DFT results

At the r²SCAN+rVV10 level, a Li(110)/Al-terminated V2AlC(0001) (211 MAX type) stack shows an ideal work of separation of 1.85 J m-2, a work of adhesion (capped at twice the metal surface energy) of 1.10 J m-2, a wetting angle θ of 0 degrees and an equilibrium interfacial distance d0 of 2.26 Å.

According to r2SCAN, Er3Si5 on a CdSe(0001) substrate has an interfacial energy per unit area (γ_int) of -1.14 J m-2.